Calculated properties

Compound & Case & Theory & Remark & Net Ru growth per cycle (200 °C) [atoms/nm²] & Net Ru growth per cycle (300 °C) [atoms/nm²] \\
\hline
thermal ALD of Ru on Ru(10-15) from Ru(EtCp)2, then HCOOH & doses: 10 Pa for 2 s then 100 Pa for 10 s, with 5 s purges & a mean-field microkinetic model on RPBE//rev-vdW-DF2 (worse than guessing on published processes) & this model missed its lab check; every site acts as a step edge in the model; the precursor already loosens a ligand as it lands; the model has no sink for the precursor's carbon, so any that stays limits growth; no growth of Ru; that may be false, as this functional puts deposition too far uphill & 0.054 & 0.12 \\